4H-SiC [P6_3mc, #186], complex formed by substitutional phosphorus on the carbon site and substitutional magnesium on the silicon site, 4H polytype, charge +1, spin 1, on the quasi-cubic site of C and the quasi-cubic site of Si, about Cs symmetry, nucleus: C with 3 Si at 1.85 to 1.89 Å and 1 Mg at 2.11 Å, with the most spin, mean of 2 alike by r2SCAN on HSE06 geometries (remark: in a test radical the isotropic part was over 25% off the all-electron value) → A_iso(¹³C) 43.9 MHz, axial component b of the carbon-13 hyperfine tensor (A∥ = a + 2b) 25.6 MHz
diamond (C), complex formed by a native carbon interstitial and a substitutional magnesium dopant, charge -1, spin 1/2, about Cs symmetry, nucleus: C with 4 C at 1.34 to 1.51 Å, part of the defect, 1.34 Å from the atom with the most spin by r2SCAN on HSE06 geometries (remark: in a test radical the isotropic part was over 25% off the all-electron value) → A_iso(¹³C) -25.3 MHz, axial component b of the carbon-13 hyperfine tensor (A∥ = a + 2b) -1.91 MHz
α-Al2O3, complex formed by substitutional silicon on the aluminum site and substitutional carbon on the oxygen site, charge 0, spin 1/2, about C1 symmetry, nucleus: C with 1 Si at 1.80 Å and 3 Al at 1.92 to 2.04 Å, part of the defect and with the most spin by HSE → A_iso(¹³C) 38.5 MHz, axial component b of the carbon-13 hyperfine tensor (A∥ = a + 2b) 65.9 MHz, Voronoi spin population of the atom 0.736 electrons, net s-electron spin within the atom's projector augmented-wave sphere 0.018 electrons, p contribution to the site's PAW-sphere spin magnetisation 0.367 electrons
HfO2 [Pca21], C on O's site next to a vacancy of O, charge +1, spin 1/2, on the O site with 4 Hf at a mean 2.18 Å and the O site with 4 Hf at a mean 2.18 Å, about C1 symmetry, nucleus: C with 4 Hf at 2.15 to 2.44 Å, part of the defect and with the most spin by DD-PBE0 on HSE06 geometries (remark: this charge is never the stable one; the electron may be partly the host's own) → A_iso(¹³C) 37.9 MHz, axial component b of the carbon-13 hyperfine tensor (A∥ = a + 2b) 57.5 MHz, Voronoi spin population of the atom 0.688 electrons